Computed values

formula; symmetry; method; remark; relative energy E_rel (reference: Ima2 structure) [meV atom⁻¹]
β-NaFeO2-type zinc germanium nitride; -; DFT (LDA); doubtful: it includes the strain energy of another functional's geometry; -545.0
alpha-quartz SiO2; P3221; DFT-PBE; doubtful: it includes the strain energy of another functional's geometry; 4.53
zinc tin nitride; No. 14; DFT-PBEsol; doubtful: it includes the strain energy of another functional's geometry; -369.7
tetragonal germania; -; PBE+D3(BJ); -; -131.0
Ca2In2O5; No. 25; DFT (LDA); -; 81.59